First-principles data

rev-vdW-DF2 predicts that the band of the C-H stretch of CH3 bonded to Mo (one mode per cell) at the reacting site after the step O-MoCl4* + AlMe3 → O-MoMeCl3* + AlMe2Cl (earlier: MoCl5 binds at O-H and loses Cl as HCl) on (101) surface of α-cristobalite SiO2 with 4.9 Q³ silanols/nm² (1.6 nm² cell) (remark: such values missed their lab check in r2SCAN+rVV10; the product may have lower forms) has a wave number (harmonic) of 3016 cm-1.
PBEsol on HSE06 geometries gives the Sr–Ta complex (Sr_Hf–Ta_Hf) in hafnium(IV) oxide [Pca2_1] (charge 0, spin 1/2, about C1 symmetry, nucleus: Hf with 7 O at 2.02 to 2.25 Å, 2.08 Å from the atom with the most spin) (remark: this charge is never the stable one; the electron may be partly the host's own) a Voronoi atomic spin population ρ of -0.009 electrons.